DFT results

nickel atom in place of aluminum at the Σ5 [001](310) symmetric tilt grain boundary in L12 Al₃Sc, solute coverage of one atom per 1.06 nm² by r2SCAN (remark: not checked against measurements) → min E_seg vs. substitutional solute in bulk Al₃Sc (E_seg < 0: segregation favored) -1.19 eV
Ti on the Al site at the coincidence interface between Al₃Sc(111) and Ta-terminated TaN(0001) in the WC structure, one impurity atom per 0.87 nm², near-coincidence match of 1:4 surface cells, in-plane rotation 0°, misfit accommodated by straining TaN -1.6% and -1.6% by RPBE (remark: not checked against measurements; an idealized interface, with no sites tried inside the TaN) → min E_seg vs. substitutional solute in bulk Al₃Sc (E_seg < 0: segregation favored) -0.01 eV
substitutional Ni on the Al site at the Al₃Sc(111)/Ti(0001) coincidence interface, area per solute 0.87 nm², surface cell ratio 1:4, relative rotation 0°, residual Ti strain -1.6% / -1.6% by r2SCAN (remark: not checked against measurements; an idealized interface, with no sites tried inside the Ti) → min E_seg vs. substitutional solute in bulk Al₃Sc (E_seg < 0: segregation favored) 0.30 eV
P substituted at Sc sites of the Al₃Sc(111)/wurtzite AlN(0001̄) coincidence interface, N-terminated on the AlN side, one impurity atom per 1.16 nm², near-coincidence match of 4:13 surface cells, in-plane rotation 13.9°, misfit accommodated by straining AlN 3.2% and 3.2% by RPBE (remark: not checked against measurements; an idealized interface, with no sites tried inside the AlN; the solute relaxes over 1 Å off that site) → min E_seg vs. substitutional solute in bulk Al₃Sc (E_seg < 0: segregation favored) -1.51 eV
Ru substituting for Sc at the coincidence interface of Al3Sc(111) with Ru(0001), substituting for Sc 1.8 Å from the interface plane, one solute atom per 0.87 nm², matched at 3:13 surface cells, rotated by 16.1°, Ru strained by 2.7% and 2.7% by r2SCAN (remark: not checked against measurements; an idealized interface, with no sites tried inside the Ru) → E_seg relative to a substitutional site in bulk Al₃Sc (negative if bound) -1.23 eV
Ru_Sc at the Al₃Sc(111)/α-quartz SiO₂(0001) coincidence interface with O-terminated SiO₂, one impurity atom per 0.87 nm², near-coincidence match of 3:4 surface cells, in-plane rotation 30°, misfit accommodated by straining SiO₂ 1.7% and 1.7% by r2SCAN (remark: not checked against measurements; an idealized interface, with no sites tried inside the SiO2; the partner has distorted; a lower structure may exist; the solute relaxes over 1 Å off that site) → min E_seg vs. substitutional solute in bulk Al₃Sc (E_seg < 0: segregation favored) -1.03 eV